First-principles data

Formula & Symmetry & Case & Method & Lattice thermal conductivity within one 100 nm grain (a) [W/(m K)] & Lattice thermal conductivity within one 100 nm grain (b) [W/(m K)] & Lattice thermal conductivity within one 100 nm grain (c) [W/(m K)] \\
\hline
monoclinic Ca2RhNbO6 & P2_1/c & at 600 K & r²SCAN & 3.4 & 3.1 & 3.2 \\
tetragonal Cu2MgSiTe4 & I-42m & at 300 K & r2SCAN+rVV10 & 3.2 & 3.2 & 2.3 \\
orthorhombic Sr3TaP3O & Pnma & at 600 K & r2SCAN+rVV10 & 1.6 & 1.8 & 1.0 \\
triclinic Cu4NiSi2S7 & P1 & at 600 K & r²SCAN & 1.5 & 1.4 & 1.4 \\